| Compound | Case | Theory | Remark | Initial-state contribution to the Cl 2p3/2 core-level shift relative to Cl bonded to Cl in gas-phase Cl2 [eV] |
|---|---|---|---|---|
| monoclinic HfO2(001) after fluorination, with 7.6 F atoms/nm² in bridge sites | Cl atom (bonded to Cl) of intact adsorbed Cl2, at a coverage of 0.95/nm² | r2SCAN ΔSCF on r2SCAN+rVV10 geometries | not checked against measurements; one of several forms of this termination; the surface is metastable, as it has a lower form | 0.17 |